formula & symmetry & functional & mean first-shell distance ⟨R⟩ for the Na site [angstrom] \\
\hline
Na2Au2SeS5 & C2 & HSE06 & 3.172 \\
Na3RuF7 & Cm & PBEsol & 2.522 \\
Na3SiTe3 & C2/m & PBEsol & 3.496 \\